First-principles data

At the HSE06 level, a dangling Si bond with mixed Si2O back-bonding and added Br, near the interface of HfO₂/SiO₂ on Si(001) (0.5 Å into the silicon from its lower (001) interface with SiO₂ (interface 4)) (remark: one site in one model; the site was built around H, so may be tight; a lower structure may be missing; its depth differs with its charge; not checked against measurements) shows a ΔE_rxn for passivation (ref. molecular Br₂, EF at Si midgap, neg. = exothermic) of -2.53 eV and a ΔE_pass (from HBr, 1/2 H₂ released, EF at Si midgap, negative if exothermic) of -1.98 eV.